DFT results

GGA-PBE predicts that GaCrLa (P2₁/c, monoclinic) has a mean atomic volume of 23.1 Å^3/atom.